DFT results

compound & symmetry & system & theory & electron effective mass [m_e] \\
\hline
MoS2 (molybdenum disulfide) & - & 2D slab & DFT (LDA) & 0.46 \\
yttrium scandium indium nitride YSc6InN8 & Cmmm, orthorhombic & (001) plane strained biaxially by +4.5%, remaining dimensions unchanged & vdW-DF-cx & 0.28 \\